Calculated properties

triclinic CoSnCl5F (P1, triclinic) was studied in HSEsol, where its magnetic moment equals 0.38 μB/atom.
rhombohedral VPbO2 (R-3m, rhombohedral) (-2% [11-20] uniaxial strain) was studied in PBEsol, where its magnetic moment equals 0.44 μB/atom.
Within r2SCAN, L12 TiCo3 (Pm-3m, cubic) (biaxial ε_∥ = +1.2%, (110) plane) (remark: doubtful) is found to have a magnetic moment of 0.70 μB/atom.
Within LDA, Ir2CoNi (C2/m) is found to have a magnetic moment of 0.50 μB/atom.
tetragonal CrO (chromium(II) oxide) (P42/mmc, tetragonal) was studied in HSE06 (remark: not the ground state), where its magnetic moment equals 2.00 μB/atom.
Within optB88-vdW, trigonal TiPtS3Se (P3m1, trigonal) is found to have a magnetic moment of 0.06 μB/atom.
rhombohedral GdCuO2 (R-3m, rhombohedral) was studied in r2SCAN, where its magnetic moment equals 1.75 μB/atom.
When unstrained FeB (FeB type, Pnma) is measured, the saturation moment per atom is 0.56 μB (bulk magnetic measurements). orthorhombic FeB (iron monoboride) (Cmcm, orthorhombic) (+2.4% biaxial (001) strain at constant perpendicular cell length) was studied in HSE06 (remark: doubtful: the cells may be in different spin or electronic states, so their differences needn't come from the stated change), where its magnetic moment equals 1.44 μB/atom.